ωB97M-V/SMD//B3LYP-D4 predicts that the first intermediate in the aqueous cleavage of the Si-N bond of Si(NH2)2F-NHSiH3 (a cluster model of silicon nitride) by HF2⁻ with NH4⁺ (3 further explicit waters, etchant at 1 mol/L, its parts already together, associative path; at this point: adduct) has a Si-N Wiberg bond order (bond to the leaving group) of 0.78, a net atomic charge of the silicon centre from intrinsic atomic orbitals of 1.86 e and a leaving N atom charge (IAO) of -1.18 e. rev-vdW-DF2//r2SCAN+rVV10 gives the etch step (*Si)2(*SiBr)SiBr + HBr(g) → (*Si)(*SiBr)SiBr2 + *SiH (HBr breaking the Si-Si back bond) on (2×1)-reconstructed Si(100) carrying one Br on every dimer atom (1.18 nm² slab cell) (remark: not checked against measurements) an energy of adsorption before the reaction step (negative if bound) of -0.17 eV and an energy change of reaction from isolated reactants to product, best site found of 0.56 eV. transition-state theory on r2SCAN+rVV10 predicts that the reaction [C5H7O2]* + Hf(OtBu)4 → OtBu* + [C5H7O2]Hf(OtBu)3* (Hf(OtBu)4 = tetrakis(tert-butoxo)hafnium) at a full inhibitor layer of acetylacetone (enol) (bound by Hacac + OH* → C5H7O2* + H2O; 3.3 per nm²) on amorphous HfO2 with 6.7 OH per nm² (1.19 nm² cell, gas at 10 Pa) (remark: not checked against measurements; a higher saddle may lie on the way; a product has no bond to the surface, and might desorb; an unconfirmed saddle; one patch of a glass that a learned potential made; with estimated vibrations) has a log10(k_rev/s⁻¹) at 250 °C of -18.6. rev-vdW-DF2 predicts that the O penetration TS at NiAl(110) (Al/Ni-terminated) (the most weakly bound atom of an adsorbed layer of 10.0 O atoms/nm² (7 per cell), with the others left on the surface, between its most stable site up to 2.15 Å deep and that 2.15 to 4.3 Å deep) has a height h of O above the top atoms of the bare surface of -1.88 Å, a minimum O–Al interatomic distance of 1.92 Å, a minimum O–Ni interatomic distance of 1.94 Å, a distance from O to its nearest O neighbor in the adlayer of 3.21 Å and an O Bader charge of -1.59 e. rev-vdW-DF2 predicts that trifluoroacetylacetone (enol) adsorbed on bare Ir(111) (molecular adsorption, coverage 0.98 nm⁻²) has a shortest adsorbate–surface C–Ir distance of 2.13 Å. PBE0-D3(BJ) predicts that the gas-phase reaction SiCl3N(CH3)2 → CH3NCH2 + SiHCl3 has a size of the transition state's single imaginary frequency of 833 cm-1, a C–H distance in the transition state, breaking bond of 1.828 Å, a Si–N distance in the transition state, breaking bond of 1.814 Å and a length of the forming Si-H bond in the transition state of 1.633 Å. LAK on r2SCAN geometries predicts that an In atom (neighbours O at 2.05, 2.07, 2.08, 2.15 and 2.44 Å; nearest metal Zn at 3.00 Å; 4.94 Å from the defect) at an O vacancy (charge +1; the missing O was bonded to 1 In, 1 Ga and 1 Zn; nearest metals Ga at 1.7 Å, Zn at 1.9 Å, In at 2.3 Å, Ga at 2.8 Å and Ga at 3.3 Å) in low-density a-InGaZnO4 (ρ = 5.53 g/cm³) (remark: not checked against measurements; a learned potential made the glass; the isotropic part lacks core polarization; this form is never the stable one in HSE06) has an isotropic hyperfine constant A_iso of ¹¹⁵In of 73.2 MHz, a ¹¹⁵In hyperfine coupling tensor principal component (smallest in magnitude) of 68.2 MHz, a ¹¹⁵In hyperfine interaction along the principal axis of second-strongest coupling of 68.7 MHz and a principal hyperfine parameter Aii of ¹¹⁵In (largest in magnitude) of 82.7 MHz. LAK on r2SCAN geometries gives an In atom (bonded to 6 O; 3.74 Å from the defect) at an O vacancy (charge 0; the missing O was bonded to 1 In and 3 Zn; nearest metals Zn at 1.5 Å, Zn at 1.7 Å, Zn at 1.7 Å, Zn at 2.7 Å and In at 3.0 Å) in amorphous InZnO_x (In/Zn = 1/1) (remark: such values missed their lab check, which had only other elements; a learned potential made the glass; it may ionize in a larger cell; includes a lasting rearrangement of the glass) a ¹¹⁵In nuclear quadrupole coupling constant (C_Q) of -137 MHz. B2GP-PLYP-D3(BJ)//ωB97X-D3(BJ) predicts that the gas-phase dissociative electron attachment e⁻ + MoH2Cl3 → MoH2Cl2⁻ + Cl (remark: not checked against measurements) has a 0 K thermochemical threshold energy of 1.01 eV. spin-polarized r2SCAN+rVV10 on geometries relaxed without spin predicts that a (001)-oriented SrRuO3/P4mm-BaTiO3/SrRuO3 heterostructure with RuO2-terminated electrodes under short-circuit boundary conditions (monodomain ferroelectric of 17 cation planes with BaO terminations, cubic-perovskite-type SrRuO3 epitaxially strained to it, atomically sharp interfaces) (remark: the same calculation in r2SCAN+rVV10 missed its lab check; sensitive to spin; includes any change in the interface's bonding) has a change in electron Schottky barrier height on polarization reversal (P away from minus toward the electrode) of 0.71 eV. r2SCAN-D4//ωB97X-D3(BJ) gives gaseous InH2(OH2) (name: aquadihydridoindium) (remark: not checked against measurements) a vertical IP of 7.06 eV, an adiabatic ionization energy of 5.88 eV, an EA (vertical) of 0.43 eV, an adiabatic electron affinity (anion is a weakly bound complex of fragments) of 1.46 eV and an E(neutral) − E(anion) at the optimised anion geometry (weakly bound fragments) of 2.15 eV. PBE0-D3(BJ)//ωB97X-D3(BJ) predicts that the gas-phase electron-impact dissociative ionization e + Ta(CF3)Cl4 → TaCl4⁺ + CF3 + 2e (remark: not checked against measurements) has a 0 K thermochemical threshold energy of 9.14 eV. LAK + Boltzmann transport gives Al-terminated θ-CuAl2(110) with 8.0 H atoms per nm², deposited at random and annealed (mean of 2 samples, cut with its top layer 1.35 Å above the next (Al) layer, termination variant 1, 163 Å² surface cell) (remark: the same calculation in r2SCAN missed its lab check on pure metals) a 1 - p (0 for a specular surface) of 0.798, a (ρ_film − ρ0)·t/2 for a thick film with two identical surfaces, averaged over current directions of 10.72 μΩ cm nm, a thickness-normalized surface resistivity contribution, Δρ·t per surface, thick film, [001] current direction of 9.90 μΩ cm nm and a thickness-normalized surface resistivity contribution, Δρ·t per surface, thick film, [1-10] current direction of 11.54 μΩ cm nm. rev-vdW-DF2 gives adsorbed MoHOCl2 on Mo(110) (remark: a pose with a barely broken bond is lower; some starts fell apart, so it may be short-lived) a d(Mo–O) in the adsorbate of 2.15 Å. vdW-DF2 predicts that atomic Br adsorbed on bare NiSi(010), in the setting Pnma, whose b is the shortest axis (0.89 adsorbates per nm²) (remark: not checked against measurements; the thin slab distorts; the surface is metastable, as it has a lower form) has an adsorption energy, negative when adsorption is favourable of -2.77 eV and an adsorption energy per half Br2 molecule consumed, free Br2 as reference of -1.72 eV. transition-state theory on r2SCAN+rVV10 gives (cyclopentadienyl)tris(dimethylamido)hafnium adsorbed on a full inhibitor layer of CF3COOH (bound by CF3COOH → C2O2F3* + ½ H2; 6.1 per nm²) on bare Cu(111) surface (surface cell area 1.48 nm², p = 10 Pa) (remark: not checked against measurements; the adsorbed precursor is ionized, so this holds only at about one per cell; with estimated vibrations) a log10 of the equilibrium site occupancy (fraction of sites) by the intact molecule at 250 °C, neglecting reactions of -6.1. r2SCAN+rVV10 predicts that In/Ta co-substituted Pca2₁ Hf0.5Zr0.5O2 (In on 12.5% of cation sites, Ta on 12.5% of cation sites) (σ = 0, one Hf12Zr12In4Ta4O64 SQS supercell, coherent polarization reversal with polar/spacer layer exchange) has an average anion displacement during polarization switching, measured against the cations of 0.571 Å and a path-averaged dynamical charge of the anion of -1.95 e. DD-r2SCAN gives substitutional Te on the O site (Te_{O}) in β-Ga2O3 (O site with Ga coordination number 4 and average bond distance 2.01 Å, supercell moment 0 μB for charge +6, 1 μB for charge +5, metastable atomic arrangement for charge +5) (remark: it has rearranged away from the named sites; the same atoms are lower as another defect; one charge is never the lowest (negative U); an unsure charge correction; the host also self-traps holes; such values missed their lab check) an Eem for hole capture at q = +5 (vertical, if radiative) of 0.48 eV. DFT (PBEsol) gives rutile-structured TiO2 with 2 aluminum substituted for titanium and 1 missing oxygen atom per 16 formula units (lowest arrangement found, (110) film at -1% biaxial strain, space group Fmm2) (remark: not checked against measurements; the rutile cell can't hold a distortion that may lower it; for one orientation of the dopants) a wavenumber of the lowest-lying optic mode at the Brillouin-zone centre (47-atom cell, no LO–TO splitting) of 50 cm-1 and a max. optical phonon freq. at Γ (47-atom cell, no NAC) of 892 cm-1. r2SCAN meta-GGA predicts that C (space group Fd-3m) (under [221] uniaxial tensile stress) has a true stress σ at a tensile strain of 13.8% of 91.0 GPa, a true stress σ at a tensile strain of 14.4% of 90.6 GPa and a true stress σ at a tensile strain of 15% of 87.0 GPa. rev-vdW-DF2 with HSE06 band edges predicts that substitutional Fe (Fe_{Ge}) in diamond-cubic Ge (space group Fd-3m) (using elemental reference phases for the atomic chemical potentials) (remark: an unsure finite-size correction; not checked against measurements) has a formation energy for EF in the middle of the band gap of 1.73 eV and a ground-state defect charge for EF − EV = Eg/2 of -1 e. r2SCAN+rVV10 gives the tetragonal (P42/nmc) phase of ZrO2 doped with La on 12.5% of cation sites, with 3.12% of the O sites vacant for charge compensation (on a (001) polar-phase template at +2% epitaxial strain, in its own energetically favored orientation, one Zr28La4O62 quasirandom configuration) (remark: this method missed its lab check; the tetragonal cell is distorted, and is tetragonal only on average) a direction-averaged clamped-strain static permittivity of 31.3, a static permittivity normal to the film at fixed strain, with its fourfold axis in the film's plane of 36.0, a lowest principal clamped static permittivity ε^S of 23.6, a middle eigenvalue of the static dielectric tensor at fixed strain of 32.1 and a highest principal component of the static clamped-strain permittivity of 38.3. r2SCAN meta-GGA predicts that TaLiO3 (space group R3c) (LiNbO3 prototype, [2-1-10] compression, all other stresses zero) has a ΔV/V0 at a compressive strain of 12% of -5.8 %, a ΔV/V0 at a compressive strain of 14% of -6.4 %, a ΔV/V0 at a compressive strain of 15.4% of -6.5 %, a ΔV/V0 at a compressive strain of 16% of -6.6 %, a ΔV/V0 at a compressive strain of 17% of -6.7 % and a ΔV/V0 at a compressive strain of 18% of -6.3 %. harmonic transition-state theory on optB88-vdW//rev-vdW-DF2 predicts that Rh(CH2CHCH2)(CO)(a) → Rh(CO)(a) + CH2CHCH2(a) on the rhodium (111) surface (remark: the same calculation in rev-vdW-DF2 missed its lab check on barriers; DFT didn't follow the whole path) has a log10 of the forward rate coefficient in s⁻¹ at 200 °C of 10.2, a log10 of the forward rate coefficient in s⁻¹ at 300 °C of 10.6, a log10 of the forward rate coefficient in s⁻¹ at 400 °C of 10.9 and a log10(k_rev/s⁻¹) at 300 °C, per site at unit coverages of 11.6.